Computed values

Within HSE12, the (100) surface of HfNb2Sn (P21/m) (12.7 Å film) is found to have a WF of 3.86 eV.
Within hybrid DFT (HSE06), the (100) surface plane of orthorhombic V$_{3}$Cu (Cmmm) (9.2 Å slab) is found to have a WF of 3.71 eV.
Within hybrid DFT (HSE06), the (001) surface of Ir5Rh4 (Immm) (5.7 Å film) is found to have a WF of 5.31 eV.
The (110) surface plane of cubic BaSrSi (F$\bar{4}$3m) (13.6 Å slab) was studied in DFT-LDA (remark: doubtful), where its WF equals 2.06 eV.
A (110) film of MgYPdAu (about 12 Å thick, with Cu for the outermost Au) was studied in DFT (PBEsol), where its WF equals 3.35 eV.
The (10$\bar{1}$0) surface plane of hexagonal Sc$_{3}$PdAl$_{3}$Si$_{2}$ (P$\bar{6}$2m) (5.7 Å slab) was studied in DFT (r2SCAN), where its WF equals 3.54 eV.
Within r2SCAN+D3(BJ)+SOC, the (110) surface plane of tetragonal Ta$_{5}$Rh$_{4}$Pt (P4/mmm) (6.0 Å slab) is found to have a WF of 4.52 eV.
A (10-10) film of Y3NiIn5 (about 13 Å thick (on the ordered crystal's own axes), with Tl for the outermost In) was studied in hybrid DFT (HSE06) (remark: doubtful), where its WF equals 3.66 eV.
Within BEEF-vdW, the (001) surface of V3Cr2 (I4/mmm) (14.5 Å film) is found to have a WF of 4.10 eV.
Within hybrid DFT (HSE06), the (11-20) surface of Ti4CrAlN2 (P-6m2) (5.9 Å film) (remark: doubtful: this k-mesh is coarse for a metal) is found to have a WF of 3.10 eV.
The (10$\bar{1}$0) surface plane of hexagonal SrPt$_{3}$Si$_{2}$ (P6$_{3}$/mmc) (3.6 Å slab) was studied in DFT (r2SCAN), where its WF equals 4.09 eV.
Within r2SCAN+SOC, the (001) surface plane of monoclinic Hf$_{2}$Ta$_{2}$C$_{3}$ (C2/m) (15.9 Å slab) is found to have a WF of 3.89 eV.
Within hybrid DFT (HSE06), the (010) surface of Y2RhSn (P21/m) (7.7 Å film) is found to have a WF of 3.33 eV.
Within DFT-LDA, the (11-20) surface of Hf4InC2As (P-6m2) (5.0 Å film) is found to have a WF of 4.10 eV.
The (010) surface plane of monoclinic Pd$_{5}$Se (C2/m) (8.7 Å slab) was studied in vdW-DF2, where its WF equals 5.36 eV.
Within hybrid DFT (HSE06), the (10$\bar{1}$0) surface plane of hexagonal Mg$_{2}$RhAl$_{3}$ (P6$_{3}$/mmc) (9.1 Å slab) is found to have a WF of 3.92 eV.
Within BEEF-vdW, a (11$\bar{2}$0)-oriented slab of YbZnSn (thickness t ≈ 9 Å) (remark: doubtful) is found to have a WF of 3.80 eV.
The (010) surface plane of orthorhombic MnNi$_{5}$ (Cmmm) (20.9 Å slab) was studied in DFT (PBEsol), where its WF equals 4.90 eV.
Within DFT (r2SCAN), the (110) surface of Ca3RhSn3 (C2/m) (8.4 Å film) is found to have a WF of 2.47 eV.
The (010) surface of Sc2SbBi (Pbcm) (10.8 Å film) was studied in v2-sregTM, where its WF equals 4.69 eV.
Within DFT (PBEsol), the (11$\bar{2}$0) surface plane of trigonal TbAl$_{2}$Si$_{2}$ (P$\bar{3}$m1) (4.2 Å slab) is found to have a WF of 4.00 eV.
Within DFT (PBEsol), the (001) surface plane of tetragonal RuRh$_{2}$ (I4/mmm) (11.3 Å slab) is found to have a WF of 4.92 eV.
The (110) surface of SrCaAg (C2/m) (12.1 Å film) was studied in DFT (PBEsol), where its WF equals 2.57 eV.
Within DFT (r2SCAN), the (001) surface plane of tetragonal LaPd$_{4}$Sn$_{6}$ (I$\bar{4}$2m) (5.0 Å slab) is found to have a WF of 4.34 eV.